hafnium trisulfide in #11; HSE06+D3; theoretical band-gap energy 1.88 eV; vs measured: optical gap 2.8 eV (ZrSe3 type, optical absorption)
TiVO3 in #148; r²SCAN, quasi-harmonic to first order; direction-averaged linear expansion coefficient α_L(300 K) computed with the r2SCAN functional 6.1 ×10⁻⁶ K⁻¹; mean linear CTE (300–1000 K, r2SCAN) 7.5 ×10⁻⁶ K⁻¹; r2SCAN-calculated mean Grüneisen constant at 300 K 1.18; constant-volume thermal pressure coefficient at 300 K from the r2SCAN functional 3.60 MPa/K
Ba5Nb4O15 in P-3m1, gap: G0W0, wavelength: 193, period: 100, width: 30, height: 150; r²SCAN with the gap of G₀W₀@r²SCAN, with independent particles; optical constant n of the film at a wavelength of 193 nm 2.73; imaginary refractive index k of the film at 193 nm 0.91
NaIrO2 in #166, (10-17) facet; r²SCAN; specific surface energy 1.26 J/m²
LiRu2O4 in Fd-3m; r²SCAN; largest site-resolved magnetic moment 0.99 μ_B; J_s 0.47 T; energy of the lowest non-ferromagnetic order relative to the ferromagnetic state 6 meV per magnetic atom
CuZn2Au3Si2Te8 in P2; AMSET without the carriers' screening of phonons (r²SCAN's bands fitted to HSE06's, with spin-orbit coupling); AMSET hole drift mobility at T = 600 K 3 cm² V⁻¹ s⁻¹; AMSET power factor S²σ at optimal hole doping at 600 K 2.8 μW/(cm K²); Seebeck coefficient calculated with AMSET at 600 K and a hole concentration of 10¹⁹ cm⁻³ 489 μV/K; dimensionless figure of merit at 600 K, optimized over hole concentration, for an assumed phonon thermal conductivity 0.16; μ_h (AMSET, 600 K, second-best axis) 3 cm² V⁻¹ s⁻¹; polar optical phonon scattering rate of holes in the pure crystal at 600 K 156.9 per ps
BeGeAs2 in #122, bands: hse06, direction: fastest, kelvin: 300, field: 100, length: 50; ensemble Monte Carlo (on r²SCAN's valleys corrected by HSE06); electron peak velocity v_peak 0.77 10⁷ cm/s; applied field needed to bring electrons to 90% of their highest drift velocity 22 kV/cm; drop in electron drift velocity from its peak to its value at twice the peak field 8 %; drift velocity of electrons in an electric field of 100 kV/cm 0.67 10⁷ cm/s; average carrier energy for electrons under a 100 kV/cm applied field 0.272 eV; electron ⟨v⟩ over the first 50 nm travelled at F = 100 kV/cm 1.03 10⁷ cm/s
Li2H in R-3m; r²SCAN+D3; V/N 11.2 Å³ per atom
GeClF in #62, (100) facet; r²SCAN; specific surface energy 0.15 J/m²
ZnSiBi2 in #122; r²SCAN+rVV10; V/N 30.1 Å³ per atom
SrMg(TeO3)2 in Pnma; DD-RSH-CAM with r²SCAN's spin-orbit coupling; theoretical band-gap energy 6.27 eV
CaAl2C2 in #139; r²SCAN; theoretical smallest valence-to-conduction band separation at the same k-point 1.89 eV
CmVO4 in #88; Boltzmann equation in r²SCAN+U (remark: without scattering by spins); κ_L,max/κ_L,min at 600 K from the r²SCAN+U phonon BTE 1.24; minimum over directions of the lattice thermal conductivity κ_l at 600 K from Boltzmann transport using r2SCAN with a Hubbard U correction 2.67 W/m·K; r2SCAN+U direction-averaged lattice thermal conductivity κ_L at 600 K 3.09 W/m·K
Sc2TiB4S in #187; r²SCAN; crystallographic density D_x 3.98 g/cm3; energy relative to competing phases 101 meV/atom; E_coh 6.24 eV/atom; electronic density of states at the Fermi level N(E_F) 0.28 per eV per atom
Ca(OF2)2(PF6)2 in P-1; r²SCAN+rVV10; G 5 GPa; Young modulus 13 GPa
Ta3NbMo2C2N4 in #38; r²SCAN, with independent particles; imaginary refractive index k of the film at 365 nm 2.21; optical constant n of the film at a wavelength of 365 nm 4.01
MgCdS2 in #160, (11-20) facet; r²SCAN+rVV10; specific surface energy 0.67 J/m²
ScNi2Cu2Zn in Cmmm; GGA-PBEsol; E_form -0.28 eV/atom
In6Te5 in #166; r²SCAN+rVV10; net spin moment 0.00 μB per atom
GeSb2Te in #160; r²SCAN+rVV10; G 21 GPa; Young modulus 50 GPa
zinc monoarsenide in #61; r²SCAN; E_form -0.20 eV/atom
SrAl2O(BO3)2 in #155; PBE0; E_form -2.97 eV/atom
Fe2Pt2O7 in P21/c; PBEsol+DMFT at 600 K with no U on the anions, paramagnetic, at long wavelengths; static electronic refractive index (DFT+DMFT) 2.99
Hf2Ge3 in #59; r²SCAN+rVV10; crystallographic density D_x 10.74 g/cm3; energy relative to competing phases 9 meV/atom; E_coh 5.70 eV/atom; electronic density of states at the Fermi level N(E_F) 0.30 per eV per atom